hybrid DFT (HSE06) run on α-zinc(II) sulfate, O_i (remark: By its imaginary polar vibration the perfect crystal would distort at 0 K, and these numbers are for the undistorted form) finished: charge-state transition level (2+/+) referenced to the VBM = 1.11 eV, charge-state transition level (2+/+) under the CBM = 5.12 eV, charge-state transition level (+/0) referenced to the VBM = 1.18 eV, charge-state transition level (+/0) under the CBM = 5.05 eV, charge-state transition level (0/2-) referenced to the VBM = 3.49 eV, charge-state transition level (0/2-) under the CBM = 2.74 eV